Computed values

HSE06 run on orthorhombic HfO2 [#29], Al-Ta pair (AlHf–TaHf), charge +1, spin 1/2, about C1 symmetry, nucleus: Hf with 7 O at 2.04 to 2.26 Å, 3.68 Å from the atom with the most spin (remark: the electron may be partly the host's own; the isotropic part lacks core polarization) finished: smallest-magnitude principal value of the ¹⁷⁷Hf hyperfine tensor = -5.08 MHz, hafnium-177 hyperfine interaction tensor eigenvalue with the middle absolute value = -5.52 MHz, ¹⁷⁷Hf principal hyperfine coupling constant (largest in magnitude) = -5.64 MHz